DFT results

GGA-PBEsol predicts that a (100)-oriented surface of U₂TlSe₆ in Immm (5.9 Å thick layer) has a D(E) averaged from about 0.2 eV below to about 0.2 eV above E_F of 1.288 states/eV per atom and a spin polarization ratio near the Fermi energy of 74.57 %.
DFT-LDA predicts that a (110)-oriented surface of Co₂Pd₂Ni₃ in Imm2 (10.4 Å thick layer) has a D(E) averaged from about 0.2 eV below to about 0.2 eV above E_F of 1.303 states/eV per atom, a spin polarization ratio near the Fermi energy of -78.79 % and a largest on-site spin moment of 1.894 μB.
MS0 predicts that a (001)-oriented surface of Au₆AgIn₃ in P2₁/m (10.1 Å thick layer) has a D(E) averaged from about 0.2 eV below to about 0.2 eV above E_F of 0.307 states/eV per atom.
HSE gives a (100)-oriented surface of LaRhGeO in P4/nmm (6.2 Å thick layer) a D(E) averaged from about 0.2 eV below to about 0.2 eV above E_F of 0.184 states/eV per atom.
r²SCAN predicts that a (110)-oriented surface of ScTiCu₄Al₂ in I4₁/amd (6.4 Å thick layer) has a D(E) averaged from about 0.2 eV below to about 0.2 eV above E_F of 0.542 states/eV per atom.
HSE gives a (100)-oriented surface of Ba₂IrO₄ in I4/mmm (6.0 Å thick layer) a D(E) averaged from about 0.2 eV below to about 0.2 eV above E_F of 0.312 states/eV per atom.
r2SCAN+D3(BJ)-ATM predicts that Sr2GeAsSb in P-1 has a D(E) averaged from about 0.2 eV below to about 0.2 eV above E_F of 0.118 states/eV per atom.
r²SCAN gives a (100)-oriented surface of Ag₅Cu₃ in C2/m (9.0 Å thick layer) a D(E) averaged from about 0.2 eV below to about 0.2 eV above E_F of 0.296 states/eV per atom.
vdW-DF2 predicts that a (110)-oriented surface of Mg₄Cu₅Zn in P4/mmm (4.4 Å thick layer) (remark: doubtful) has a D(E) averaged from about 0.2 eV below to about 0.2 eV above E_F of 0.437 states/eV per atom.
rVV10 predicts that a sheet of WTe2 in Pmn21 (1 layer) has a D(E) averaged from about 0.2 eV below to about 0.2 eV above E_F of 0.170 states/eV per atom.
mBEEF gives PtNi₃ in C2/m a D(E) averaged from about 0.2 eV below to about 0.2 eV above E_F of 0.516 states/eV per atom, an average v_F of 4.726 10⁵ m/s, a spin polarization ratio near the Fermi energy of -33.30 % and a largest on-site spin moment of 0.950 μB.
r²SCAN predicts that La4ZnAl2 in R-3m has a D(E) averaged from about 0.2 eV below to about 0.2 eV above E_F of 0.972 states/eV per atom.
GGA-PBEsol gives Cu₇Zn₂ in P6̄2m a D(E) averaged from about 0.2 eV below to about 0.2 eV above E_F of 0.291 states/eV per atom, a G_Hill of 46.67 GPa, a Young's modulus (Voigt–Reuss–Hill average) of 127.0 GPa, an elastic stiffness c11 of 248.3 GPa, an elastic stiffness c12 of 132.3 GPa and an elastic stiffness c13 of 85.14 GPa.
r2SCAN+D3(BJ)-ATM predicts that a (010)-oriented surface of Hf₂TiN in Immm (10.2 Å thick layer) has a D(E) averaged from about 0.2 eV below to about 0.2 eV above E_F of 0.636 states/eV per atom.
vdW-DF3-opt2 predicts that WPtNi in I4mm has a D(E) averaged from about 0.2 eV below to about 0.2 eV above E_F of 0.857 states/eV per atom and an average v_F of 3.897 10⁵ m/s.
r2SCAN+D4 gives a (112̄0)-oriented surface of SrLaZn₂Si₂ in P3̄m1 (10.5 Å thick layer) a D(E) averaged from about 0.2 eV below to about 0.2 eV above E_F of 0.485 states/eV per atom.
r2SCAN+rVV10 predicts that a (100)-oriented surface of SrPd₂Al in Pmmn (8.6 Å thick layer) has a D(E) averaged from about 0.2 eV below to about 0.2 eV above E_F of 0.406 states/eV per atom.
DFT-LDA gives IrNi in I41/amd a D(E) averaged from about 0.2 eV below to about 0.2 eV above E_F of 1.119 states/eV per atom and an average v_F of 3.421 10⁵ m/s.
HISS predicts that a (010)-oriented surface of Y₄Co₄Ga in C2/m (6.0 Å thick layer) has a D(E) averaged from about 0.2 eV below to about 0.2 eV above E_F of 0.429 states/eV per atom, a spin polarization ratio near the Fermi energy of -5.94 % and a largest on-site spin moment of 1.866 μB.
HISS predicts that a (101̄1)-oriented surface of Ni₄Zn in R3̄m (6.5 Å thick layer) (remark: doubtful: the cells may be in different spin or electronic states, so their differences needn't come from the stated change) has a D(E) averaged from about 0.2 eV below to about 0.2 eV above E_F of 0.244 states/eV per atom, a spin polarization ratio near the Fermi energy of -2.38 % and a largest on-site spin moment of 0.963 μB.
PBEsol+SOC predicts that a thin (001)-oriented layer of VMo (thickness ≈ 12 Å, indexed as {100} in the underlying cubic cell) has a D(E) averaged from about 0.2 eV below to about 0.2 eV above E_F of 1.271 states/eV per atom.
HISS predicts that a (110)-oriented surface of CrIr₅ in P4/mmm (3.8 Å thick layer) has a D(E) averaged from about 0.2 eV below to about 0.2 eV above E_F of 1.022 states/eV per atom.
GGA-PBEsol predicts that a thin (001)-oriented layer of ZrTiSi (about 7 Å thick, orientation given in the ordered crystal's axes, with niobium in place of the outermost zirconium) has a D(E) averaged from about 0.2 eV below to about 0.2 eV above E_F of 0.945 states/eV per atom.
optB88-vdW predicts that a (001)-oriented surface of Ca₂RhN₂ in I4/mmm (18.4 Å thick layer) has a D(E) averaged from about 0.2 eV below to about 0.2 eV above E_F of 0.768 states/eV per atom.